Computed values

Formula & Space group & Theory & Remark & Top optical phonon [cm-1] \\
\hline
NbMg$_3$N$_3$ & Cmcm & PET-OMat-S (machine-learned potential) & without LO-TO splitting & 802 \\
CaSbTe$_2$F & P4/nmm & PET-MAD-S 1.6+D3(BJ) (machine-learned potential) & without LO-TO splitting & 291 \\
FePt$_2$Co$_2$ & Imm2 & PET-OMat-S (machine-learned potential) & without LO-TO splitting & 242 \\
InSc$_2$Se & R$\bar{3}$m & PBEsol & without LO-TO splitting & 277 \\
rhombohedral MoLu$_6$O$_{12}$ & - & PET-OMAD-S (machine-learned potential) & without LO-TO splitting & 718 \\
NiCaO & P4$_2$/mmc & PBEsol & without LO-TO splitting & 744 \\
CuCoRuTa & Pmmm & SOGGA & without LO-TO splitting & 274 \\
Cr4Cd2CAs & P-3m1 & r2SCAN & not the ground state; doubtful; without LO-TO splitting & 701 \\
Sn$_3$Cu$_2$Ni$_2$ & Amm2 & PBEsol & without LO-TO splitting & 229 \\
LiNCO & R3m & optB88-vdW & without LO-TO splitting & 2200 \\
Sn$_3$InAg$_4$Ba$_2$ & P$\bar{4}$m2 & PBEsol & without LO-TO splitting & 160 \\
Hf$_3$Ca$_4$O$_{10}$ & I4/mmm & MACE-MPA-0 (machine-learned potential) & without LO-TO splitting & 812 \\